Calculated properties

compound & symmetry & case & functional & result & measured \\
\hline
NiMnF6 & R-3 & transition: Curie & r2SCAN fit to orders & T$_C$^MFA (total-energy mapping) 40 K; θ$_{CW}$ (fit to energies of magnetic configurations) 39 K; magnon band width W$_{mag}$ (fit to spin configurations) 19 meV; spin wave stiffness coefficient from exchange constants fitted to spin configurations 11 meV Å² & Curie-Weiss temperature = 44 K (LiSbF6 type) \\
Cr5 Rb1 Se2 Te6 & C2/m & - & r2SCAN fit to orders, mean field & T$_C$^MFA (total-energy mapping) 413 K & - \\
Fe4 Ni1 O12 Ti3 & P1 & transition: Curie & r2SCAN+U fit to orders & T$_C$^MFA (total-energy mapping) 211 K; θ$_{CW}$ (fit to energies of magnetic configurations) 25 K & - \\
vanadium(III) oxide bromide (VOBr) & R-3m & transition: Curie & r2SCAN+rVV10 fit to orders, mean field & T$_C$^MFA (total-energy mapping) 46 K & - \\
CrTi2O6 & C2/m & transition: Curie & r2SCAN+U fit to orders, mean field & T$_C$^MFA (total-energy mapping) 177 K & - \\
TiVF6 & P21/c & - & r2SCAN+U fit to orders, mean field & T$_C$^MFA (total-energy mapping) 60 K & - \\
dirubidium chromium tetrachloride (Rb$_2$CrCl$_4$) & Cmce & - & r2SCAN+rVV10 fit to orders, mean field & T$_C$^MFA (total-energy mapping) 491 K & - \\
Ac2 Mn1 Ni1 O6 & P-3m1 & - & r2SCAN+U fit to orders, mean field & T$_C$^MFA (total-energy mapping) 466 K & - \\
Ba1 Fe1 O3 & R3m & transition: Curie & r2SCAN fit to orders & T$_C$^MFA (total-energy mapping) 1095 K; θ$_{CW}$ (fit to energies of magnetic configurations) -911 K; magnon band width W$_{mag}$ (fit to spin configurations) 139 meV & - \\
Cr1 F6 Pd1 Tl1 & F-43m & - & r2SCAN+U fit to orders, mean field & T$_C$^MFA (total-energy mapping) 224 K & - \\
Cr3 O8 W1 & P2 & transition: Curie & r2SCAN+U fit to orders, mean field & T$_C$^MFA (total-energy mapping) 431 K & - \\
vanadium ferrite (Fe$_2$VO$_4$) & Imma & transition: Curie & r2SCAN+U fit to orders & T$_C$^MFA (total-energy mapping) 520 K & - \\